Calculated properties

Within PET-OMAD-S (machine-learned potential), triclinic SnAg2AsSe4 (P1) is found to have a bulk modulus of 45 GPa.
Within HSE06, MoSi2-type AlCr2 is found to have a bulk modulus of 206 GPa.
orthorhombic PtNiNb (Pmmn) (2:2 superlattice) was studied in SevenNet-0 (machine-learned potential), where its bulk modulus equals 221 GPa.
orthorhombic Pt3Ni3Ti4 (Amm2) (1:1 superlattice) was studied in EAM (force field), where its bulk modulus equals 158 GPa.